r2SCAN + Boltzmann transport with a constant mean free path predicts that Mg3Ir (P6_3cm) (cell and coordinates from the r²SCAN meta-GGA) (remark: not checked against measurements) has a transverse orbital magnetoresistance Δρ/ρ at Bλ = 100 T nm (averaged over three axes) of 8.4 %, a transverse orbital magnetoresistance Δρ/ρ at Bλ = 1000 T nm (averaged over three axes) of 110 %, a longitudinal Lorentz-force magnetoresistance Δρ/ρ_0 (three-axis mean, B × mean free path = 100 T nm) of 3.3 % and a longitudinal Lorentz-force magnetoresistance Δρ/ρ_0 (three-axis mean, B × mean free path = 1000 T nm) of 33 %.
DFT-r2SCAN gives a N–P defect pair (NO–PSi) in alpha-quartz SiO2 (P3_221) (charge 0, C1 symmetry, local vibrational mode: the 2nd highest of 3, mostly of atoms other than the defect's N and P, in a phonon gap) (remark: its lab check passed, but had no case like this) a change in harmonic vibrational frequency on ¹⁸O labelling of one ¹⁶O lying 1.58 Å from the P of the defect of -27.5 cm-1.
PBEsol ΔSCF on r2SCAN geometries predicts that a F monovacancy (VF) in cubic CaF2 (charge -1, atom: F with 4 Ca at 2.30 to 2.39 Å, 2.8 Å from the defect) (remark: such values missed their lab check, which had only other elements; less sure, as charge may have moved towards the hole) has a F 1s XPS chemical shift relative to the defect-free host of -0.94 eV.
LAK on r2SCAN geometries predicts that a Zn atom (bonded to 4 O; 2.97 Å from the defect) at interstitial H (charge -1; as H on metal; nearest metals Zn at 1.6 Å, Ga at 2.0 Å, Zn at 3.0 Å, Zn at 3.1 Å and In at 3.2 Å) in low-density a-InGaZnO4 (ρ = 5.53 g/cm³) (remark: such values missed their lab check; a learned potential made the glass; usually not the lowest form at this charge) has an electric quadrupole interaction constant C_Q(⁶⁷Zn) of -21.9 MHz.
transition-state theory on r2SCAN+rVV10 gives the reaction Ru(acac)2(CO)2 → Ru(acac)2(CO)* + CO* (Ru(acac)2(CO)2 = bis(acetylacetonato)dicarbonylruthenium) at a full inhibitor layer of (dimethylamino)trimethylsilane (bound by SiMe3(NMe2) → SiC5H14N* + ½ H2; 1.9 per nm²) on bare Ru(0001) (1.57 nm² cell, gas at 10 Pa) (remark: not checked against measurements; a lower path may exist; from a constrained structure, not a true saddle; the inhibitors move aside, over an unknown barrier; the product can fall back, so it assumes a further step that takes 1 s; the top may be a constrained point on the way into the layer; with estimated vibrations) a lg(r_net / s⁻¹) per site, competing pathways excluded, T = 150 °C of -5.7, a lg(r_net / s⁻¹) per site, competing pathways excluded, T = 250 °C of -3.0 and a lg(r_net / s⁻¹) per site, competing pathways excluded, T = 350 °C of -4.5.
PBEsol ΔSCF on r2SCAN+rVV10 geometries gives a surface Ga atom (bonded to 3 O, and to Cl of the adsorbate; 0.1 Å below the adsorbate-free surface's top heavy atom; one of 2 alike) beside the adsorbed product of the step MoO2Cl2 → MoO2Cl* + Cl* on bare (010) β-Ga2O3 (adsorbed at an areal density of 0.73/nm²) (remark: its lab check passed, but had no case like this; the surface is metastable, as it has a lower form; its calibration, in a metal, may not carry over; the product may have lower forms) a Ga 2p3/2 core ionization energy (relative to the vacuum level of the surface with no adsorbate, calibrated using one experimental peak) of 1123.54 eV.
HSE06 (relaxed in HSE06) predicts that H at an interstitial site in amorphous In-Ga-Zn oxide (In:Ga:Zn = 10:1:1 at. ratio) (electron chemical potential at the CBM, ½H2 as the reservoir) (remark: a learned potential made the glass; the activation energy is too high, to judge by measurements) has a standard deviation over samples of the lowest formation energy plus long-range migration barrier, charge +1 of 0.11 eV.
detailed balance with unit sticking on optB88-vdW//rev-vdW-DF2 predicts that SiHCl3 adsorbed on Mo(321) (remark: the same calculation in rev-vdW-DF2 missed its lab check on binding energies; some starts fell apart, so it may be short-lived) has a log10(k_d/s⁻¹) for desorption at 200 °C of 6.7, a log10(k_d/s⁻¹) for desorption at 300 °C of 8.2 and a log10(k_d/s⁻¹) for desorption at 400 °C of 9.3.
r2SCAN+rVV10 predicts that charge-compensated Y-doped tetragonal Hf0.5Zr0.5O2 (P42/nmc) with Y on 6.25% of cation sites and vacancies on 1.56% of O sites (-1% biaxial strain relative to the polar phase's (111) plane, lowest-energy orientation for this phase, one Hf15Zr15Y2O63 SQS cell) (remark: this method missed its lab check; the tetragonal cell is distorted, and is tetragonal only on average) has an ε_r^S (static, mean) of 32.7, a zero-frequency out-of-plane permittivity, strain-clamped, with the fourfold axis roughly 55° from the film normal of 31.4, a lowest eigenvalue of the clamped static dielectric tensor of 20.6, an intermediate principal clamped static permittivity ε^S of 35.3 and a maximum principal static dielectric constant, strain-clamped of 42.2.
r2SCAN molecular dynamics gives one impact of a neutral 8 eV He atom on bare W(100) surface (incidence: normal, impact parameters: 1.86 Å and 1.99 Å (two first-layer W atoms), slab temperature: 0 K, depth origin: topmost host atom, positive downward) (remark: one trajectory, not a mean) a depth of the projectile at t = 22.8 fs of 0.55 Å, a depth of the projectile at t = 26.6 fs of 0.66 Å, a depth of the projectile at t = 40.8 fs of -0.10 Å, a depth of the projectile at t = 49.3 fs of -1.39 Å, a depth of the projectile at t = 53 fs of -2.04 Å and a depth of the projectile at t = 60.2 fs of -3.32 Å.
HSE06 ΔSCF on r2SCAN+rVV10 geometries predicts that a C atom (bonded to 3 H and Si; one of 3 alike) of intact adsorbed SiMe3(OMe) on hydroxylated m-HfO2(-111) slab with 2.3 singly coordinated and 2.3 bridge-bonded OH groups per nm² of surface (adsorbed at an areal density of 0.76/nm²) (remark: not checked against measurements; at best metastable, as a reacted form is lower) has a core-level C 1s binding-energy shift (relative to C bonded to 3 H and Si in gaseous SiMe3(OMe)) of 0.05 eV.
r2SCAN-D4//ωB97X-D3(BJ) predicts that the gas-phase dissociative ionization e⁻ + TiEtCl → TiEt⁺ (rearranged) + Cl + 2 e⁻ (remark: not checked against measurements) has a thermochemical reaction threshold ΔE(0 K) of 11.16 eV.
rev-vdW-DF2 predicts that substitutional Br on the S site in freestanding GaS monolayer (remark: such values missed their lab check) has an E(+/0) - E_VBM of 1.70 eV, an E_CBM - E(+/0) of 0.73 eV, a defect level ε(+1/0) with respect to the vacuum level of -4.74 eV, an E(0/-) - E_VBM of 1.74 eV, an E_CBM - E(0/-) of 0.68 eV and a defect level ε(0/-1) with respect to the vacuum level of -4.70 eV.
PBEsol with a finer k-mesh on r2SCAN+rVV10 geometries gives a shorted capacitor of tetragonal (P4mm) BaTiO3 (001) between SrO-ended SrRuO3(001) electrodes (17 cation planes thick, ending in TiO2, at -0.6% biaxial strain, cubic perovskite SrRuO3 strained to fit the film, abrupt single-domain model) (remark: the same calculation in HSE06 missed its lab check; sensitive to spin; a band edge may be pinned at the Fermi level) an electron injection barrier at the electrode from which the polarization points away of 0.92 eV, an electron barrier Φ_e at the interface with positive bound polarization charge of 0.12 eV, a depth of the valence-band maximum below the electrode Fermi level (P away from the interface) of 0.90 eV and a p-type Schottky barrier with polarisation pointing towards the interface of 1.70 eV.
LAK ΔSCF on r2SCAN geometries gives a Zn atom (neighbours O at 1.89, 1.99, 2.00 and 2.02 Å; nearest metal Zn at 2.61 Å; 3.93 Å from the defect) at interstitial H (charge +1; as a hydroxyl; nearest metals Zn at 2.5 Å, In at 2.6 Å, Zn at 2.6 Å, Zn at 2.6 Å and Zn at 2.6 Å) in amorphous indium zinc oxide with an atomic In:Zn ratio of 1:3 (remark: not checked against measurements; a learned potential made the glass; without the cell's charged background, about 0.2 eV higher per unit of positive charge) a ΔBE(Zn 2p) relative to the Zn mean in the defect-free film of 0.20 eV.
PBE0-D3(BJ)//ωB97X-D3(BJ) predicts that the gas-phase dissociative ionization e⁻ + TiCp(OH) → Ti(OH) + Cp⁺ + 2 e⁻ (remark: not checked against measurements; a ground state's spin is unsure) has a thermochemical reaction threshold ΔE(0 K) of 12.69 eV.
DFT-r2SCAN predicts that Si3N4 (P6_3/m) (beta-Si3N4 lattice, one-dimensional strain perpendicular to the (10-10) planes, laterally clamped) has a true tensile stress σ at ε = 24% of 15.1 GPa.
PBEsol on rescaled r2SCAN geometries gives interstitial O in AuAl2 (Fm-3m) (under 1 bar each of H2O and H2, if no compound forms) (remark: not checked against measurements) a log10 of the equilibrium concentration of dissolved O in atoms per host atom at 100 °C of -11.9, a log10 of the equilibrium concentration of dissolved O in atoms per host atom at 400 °C of -7.0 and a log10 of the equilibrium concentration of dissolved O in atoms per host atom at 800 °C of -4.6.
DFT-r2SCAN gives an O vacancy near the interface of amorphous HfO2 on amorphous InGa3Zn2O8 (5.8 Å into the amorphous HfO2 from interface 1, total charge +1, reaction: H in the O vacancy → the vacancy + H on a nearby anion) (remark: one path at one site in one model; may include a change elsewhere in the stack; a lower spin state wasn't relaxed; not checked against measurements) a forward activation energy of 2.57 eV.
r2SCAN+rVV10//rev-vdW-DF2 gives the reaction star-C4* → CCC* + C* on Si-terminated NiSi2(111) (star-C4: three bare carbon atoms around a fourth) (remark: not checked against measurements; the surface itself rearranges) a Δ_rE for separately adsorbed species of -0.50 eV.
r2SCAN+rVV10 gives zinc blende AlN with compensating cation and N vacancies on 4.17% and 4.17% of their respective sites (Al46N46 cell at its equilibrium lattice parameters) (remark: not checked against measurements) an energy above the wurtzite phase of 83.3 meV per formula unit.
LAK on r2SCAN geometries predicts that an In atom (neighbours O at 2.08, 2.11, 2.18, 2.18 and 2.35 Å; H at 2.00 Å; nearest metal Ga at 3.08 Å; 2.0 Å from the defect) at an O vacancy holding two H (charge +1; as two H on metals; the missing O was bonded to 1 In and 3 Ga; nearest metals Ga at 2.1 Å, Ga at 2.3 Å, In at 2.3 Å, Ga at 2.9 Å and In at 3.6 Å) in amorphous indium gallium oxide with an atomic In:Ga ratio of 1:5 (remark: a learned potential made the glass; the structure isn't a minimum in HSE06; this form is never the stable one in HSE06) has a s-projected atomic spin population (PAW sphere) of 0.001 electrons, an atomic p spin population (PAW sphere) of 0.001 electrons and an atomic d spin population ρ_d within the PAW radius of 0.001 electrons.
PBEsol + Boltzmann transport with a constant mean free path gives La5Pb3P (P6_3/mcm) (cell and coordinates from the r²SCAN meta-GGA) (remark: the same calculation in r2SCAN missed its lab check; its Fermi surface is small, so slight doping could change this greatly; the mean Hall coefficient's sign depends on the scattering that is assumed) a low-field ordinary Hall constant at 295 K for a field applied along the a direction (positive if hole-like) of -4.92 ×10⁻¹⁰ m³/C, a low-field ordinary Hall coefficient R_H at 295 K for B ∥ c of -223 ×10⁻¹⁰ m³/C and an ordinary R_H at 295 K (low-field limit, directional average, negative if electron-like) of -77.5 ×10⁻¹⁰ m³/C.
HISS predicts that H interstitial near Si3N4 on both polar faces of GaN (5.4 Å into the GaN from interface 2, the N face, (000-1), of GaN against Si3N4, bonded to 1 Ga + 1 N at charge +1, bonded to 3 Ga at charge -1) (remark: one site in one model; a metastable level in HSE06; the H stays a proton, with its electrons on the stack's own atoms; the same calculation in HSE06 missed its lab check) has a thermodynamic charge-state transition energy (0/-1) from the valence band top of GaN of 2.38 eV.